First-principles data

Task: estimate the rev-vdW-DF2 result for Ni(Me-amd) adsorbed on Al-terminated NiAl(100) (Me-amd: N,N'-dimethylacetamidinate).
Answer: q$_{Bader}$(ads) -3.40 e, adsorption-induced work function change at a coverage of one adsorbate per 1.0 nm² -0.47 eV and highest harmonic vibrational frequency of the adsorbate 3007 cm^-1

Task: estimate the HSE06 on r2SCAN+rVV10 geometries result for α-PbO$_2$-type TiO$_2$ with 1 Y and 1 P both substituting for Ti per 16 formula units (lowest-energy config. found, stress σ = 0, s.g. P1) (remark: not checked against measurements; the α-PbO2-type cell is partly reconstructed; the α-PbO2-type cell's phonons weren't tested).
Answer: calculated band gap 4.29 eV

Q: What does HISS give for N on O's site next to Zn on Ga's site in InGaZnO4 in P2/m (with its cations ordered, on the O site with 2 Ga + 2 Zn neighbours at a mean 1.99 Å, net spin 2 μB at charge +2 and 1 μB at charge +1, in a metastable form at charge +2) (remark: one charge is never the lowest (negative U); such barriers missed their lab check, and real ones can be far lower)?
A: The classical barrier to electron trapping by the defect in charge state +2, from configuration-coordinate curves is 0.11 eV, the Marcus-theory energy barrier to electron capture, initial charge +2 is 0.12 eV, the classical hole capture barrier at charge +1 from the configuration coordinate diagram is 0.01 eV and the hole capture barrier from Marcus theory (initial charge state +1) is 0.00 eV.

Q: What does ωB97M-V/SMD//B3LYP-D4 give for the second transition state in the aqueous cleavage of the Si-O bond of Si(OSiH3)2(O⁻)-OSiH3 (a cluster model of SiO2 in an alkali) by acid hydrolysis with H3O⁺ (3 further explicit waters, etchant at 1 mol/L, associative path; at this point: H transfer)?
A: The WBI(Si–O_leaving) is 0.54, the IAO partial charge of the central Si is 1.87 e and the q$_{IAO}$(leaving O) is -1.01 e.